First-principles data

| Compound | Space group | Theory | Volume [Å³/atom] |
|---|---|---|---|
| hexagonal YPdAl | P-62m | DFT-r2SCAN | 19.9 |
| cubic LaAu$_{5}$ | F-43m | r2SCAN+rVV10 | 20.0 |
| cubic LiMgBe$_{4}$ | F-43m | DFT-r2SCAN | 11.0 |
| rhombohedral Hg$_{3}$(BO$_{3}$)Cl | R3m | r2SCAN+rVV10 | 19.9 |
| orthorhombic ScRuSb | Pnma | DFT-r2SCAN | 19.1 |
| hexagonal Ba$_{3}$Rh(CN)$_{3}$ | P6$_{3}$/m | DFT-r2SCAN | 21.6 |
| CsKAu2S2 | Amm2 | r2SCAN+rVV10 | 29.7 |
| YAuO2 | R-3m | DFT-r2SCAN | 16.5 |
| BaCuGa | P-6m2 | DFT-r2SCAN | 26.8 |
| NaPrF4 | P3 | r2SCAN+rVV10 | 13.2 |
| CaNbO2N | Cc | r2SCAN+rVV10 | 12.6 |
| tetragonal BaCuBiSb | I4/mmm | DFT-r2SCAN | 30.2 |
| Li3TaS4 | C2 | DFT-r2SCAN | 17.5 |
| cubic Sc$_{2}$IrPd | Fm-3m | DFT-r2SCAN | 17.1 |
| rhombohedral Cs$_{2}$Bi$_{2}$ZrO$_{6}$ | R-3 | DFT-r2SCAN | 20.8 |
| SrIn3 | Pm-3m | DFT-PBEsol | 26.9 |